DFT results

Formula  Case  Theory  Remark  Result
reaction Ru(EtCp)* + O* → Ru(cyclo[C(CHCH3)CHCHCHCH])* + OH* on Ru(0001)  -  harmonic transition-state theory on rev-vdW-DF2  this method missed its lab check on barriers; the barrier may be too low, as DFT didn't follow the whole path  log10 of the forward rate constant in s⁻¹ (200 °C, per site at unit coverages) -1.7; log10 of the forward rate constant in s⁻¹ (300 °C, per site at unit coverages) 0.9; log10 of the forward rate constant in s⁻¹ (400 °C, per site at unit coverages) 2.6; log10 of the backward rate constant in s⁻¹ (300 °C, per site at unit coverages) 5.9
fragmentation of surface-bound Mo(HI)N into surface-bound MoN and HI on the (001) face of beta-Mo<sub>2</sub>N terminated by molybdenum and nitrogen  -  harmonic transition-state theory on optB88-vdW//rev-vdW-DF2  the same calculation in rev-vdW-DF2 missed its lab check on barriers  log10 of the forward rate constant in s⁻¹ (200 °C) 9.3; log10 of the forward rate constant in s⁻¹ (300 °C) 9.9; log10 of the forward rate constant in s⁻¹ (400 °C) 10.4; log10 of the backward rate constant in s⁻¹ (300 °C, per site at unit coverages) 11.3
dissociation of adsorbed CHC into adsorbed C2 and H on Co/Si-terminated CoSi(100) at a preadsorbed Si coverage of 13.7 nm⁻²  slab area 1.17 × 10⁻¹⁴ cm² per cell  harmonic transition-state theory on RPBE//rev-vdW-DF2  -  log10 of the forward rate constant in s⁻¹ (200 °C) -6.0; log10 of the forward rate constant in s⁻¹ (300 °C) -2.6; log10 of the forward rate constant in s⁻¹ (400 °C) -0.2
the reaction SiF2CH3* → SiFCH3* + F* on Ru/Si-terminated CsCl-type RuSi(110)  -  harmonic transition-state theory on r²SCAN+rVV10//rev-vdW-DF2  the same calculation in rev-vdW-DF2 missed its lab check on barriers  log10 of the forward rate constant in s⁻¹ (200 °C) 3.0; log10 of the forward rate constant in s⁻¹ (300 °C) 4.6; log10 of the forward rate constant in s⁻¹ (400 °C) 5.8; log10 of the backward rate constant in s⁻¹ (300 °C, per site at unit coverages) 10.7